Ag2GaAlTe4 (I-4) by derived from AMSET without the carriers' screening of phonons (r2SCAN's bands fitted to HSE06's, with spin-orbit coupling), and from the phonons' Boltzmann equation (r2SCAN+rVV10) => maximum p-type thermoelectric figure of merit at 600 K (κL scaled from 300 K) 0.739